Simulation summary

1. orthorhombic Mn3Fe2RuAs3 [Amm2]: PBE+rVV10L density of states within about 0.4 eV of the Fermi energy 0.571 states/eV per atom, spin polarization near the Fermi level -35.73 %, maximum atom-resolved spin moment 3.234 μB
2. Fe3Pd [Cmmm], (010) surface, 4.2 Å film: WC net spin moment 2.2 Bohr magnetons per atom
3. trigonal In3P2As [P-3m1], C_P, 1-in-8 replacement: r2SCAN lattice parameter along the a axis 3.877 Å, length of lattice vector c 9.692 Å, average nearest-neighbor distance at the 6-coordinate dopant site 2.461 Å, per-atom volume change ΔV/V0 -2.172 %
4. ZrTiN2 [P4/mmm], (110) surface, 8.9 Å film: PBE surface energy 1.2 J m-2
5. orthorhombic SnGeSi4 [Imm2]: LDA (remark: doubtful: the gap is so narrow that the bands may be inverted) directional harmonic mean hole mass ⟨1/mh*⟩⁻¹ 0.134 m_e
6. tetragonal SrTiO3 [P4/mmm], N_O (site 2 of 2), biaxial ε∥ = +1% on (001), 16.7% N: PBEsol lattice parameter along the a axis 3.935 Å, length of lattice vector c 3.930 Å, average nearest-neighbor distance at the 2-coordinate dopant site 1.975 Å, per-atom volume change ΔV/V0 1.595 %
7. tetragonal Pb2SeTe [P4/mmm]: r2SCAN mean atomic volume 32 Å3/atom
8. Co4NiSi10 [C2/m], neutral Si interstitial, 45-atom cell, from the pure elements: r2SCAN defect formation energy 2.8 eV
9. hexagonal diamond Si [P63/mmc], (10-10) surface, 10.0 Å film, hydrogen-capped: PBE surface formation energy with respect to the bulk and H2 molecules 0.106 J m-2
10. InBi, (100)-oriented slab, thickness of about 12 Å, with substitution of the outermost Bi by Sb: rSCAN density of states within about 0.2 eV of the Fermi energy 0.387 states/eV per atom
11. trigonal AlBSb2 [P3m1], Te_Sb (next to 1 Al and 3 B), 1-in-18 replacement: PBE density of states within about 0.4 eV of the Fermi energy 0.150 states/eV per atom
12. 4H-SiC [P6_3mc]: PBE0 calculated widest band gap in the vicinity of the Fermi level 3.944 eV, calculated E_LUMO − E_HOMO 3.944 eV; vs observed: band gap 3.2 eV (4H, 298 K)
13. rhombohedral ScInAl2O6 [R3]: GW (G0W0 from PBE) calculated energy gap 5.4 eV
14. CuPt-ordered Ga2PAs [R3m], (11-20) surface plane, 8.0 Å thick film: HSE06@PBE ionization potential (IP) 5.5 eV
15. tetragonal La3Ni2B2N3 [I4/mmm], (100) surface plane, 3.7 Å thick film: PBE (remark: doubtful: it includes the strain energy of another functional's geometry) surface energy 1.3 J m-2
16. tetragonal HfO2, Zr_Hf, 1-in-8 replacement: PBEsol lattice parameter along the a axis 3.557 Å, length of lattice vector c 5.136 Å, average nearest-neighbor distance at the 8-coordinate dopant site 2.213 Å, per-atom volume change ΔV/V0 0.391 %
17. monoclinic MgPb2S2Se [C2/m], neutral V_Mg, 30-atom simulation cell, with respect to the elemental phases: PET-MAD-S 1.6 (machine-learned potential) defect formation energy 3.7 eV
18. orthorhombic Sb4Se3S3 [Pmn2_1]: LDA directional harmonic mean hole mass ⟨1/mh*⟩⁻¹ 1.314 m_e
19. trigonal Zn6S4SeTe [P3m1], Bi_Te, 1-in-4 replacement: PET-OMat-S (machine-learned potential) substitution energy 1.6 eV
20. GaAlSe3 [R32]: PBEsol mean atomic volume 21 Å3/atom
21. LaYSb2 [R-3m], (11-20) surface, 6.8 Å film: PBEsol work function φ 3.4 eV
22. monoclinic SnSi7C6Ge2 [Pm]: PBEsol density of states within about 0.4 eV of the Fermi energy 0.115 states/eV per atom
23. rhombohedral Al3In3WO12 [R3]: WC (remark: doubtful: it includes the strain energy of another functional's geometry) heat of formation -2.2 eV atom⁻¹
24. monoclinic HfSnS2Se2 [Pm]: PET-OMAD-S+D3(BJ) (machine-learned potential) (remark: without LO-TO splitting) highest-frequency Γ mode without LO–TO splitting 315 cm⁻¹
25. PdCo2Si6 [P-3m1], (10-10) surface, 6.5 Å film: optB86b-vdW density of states within about 0.2 eV of the Fermi energy 0.472 states/eV per atom
26. Li9Al4 [C2/m], (001) surface, 10.3 Å film: r²SCAN+D3(BJ) work function φ 2.8 eV
27. rutile-type MgF2, Ag_Mg, doped at 1 in 8, biaxially strained by +1.5% in the (001) plane: AM05 substitution energy 7.9 eV
28. Ca4Sb2Se [P-6m2], (11-20) surface, 12.4 Å film: PBEsol mean NN distance 2.909 Å, slab thickness d between the centres of the outermost atoms 10.12 Å, minimum atomic pair distance r_min 2.737 Å
29. Al2Cu, (001)-oriented slab, t_film ≈ 13 Å, surface ∥ parent {111}_cubic, outermost Cu → Ni: r2SCAN density of states within about 0.2 eV of the Fermi energy 0.403 states/eV per atom
30. zinc blende SiGe [F-43m], neutral H_i, Si-rich environment, 32 atoms per supercell: PBEsol (remark: doubtful) defect formation energy 1.2 eV
31. orthorhombic IrSbS [Pmn2_1]: RPBE calculated energy gap 0.6 eV
32. orthorhombic HfNb2Zr3Zn6 [Cmm2]: PBE+SOC density of states within about 0.4 eV of the Fermi energy 0.711 states/eV per atom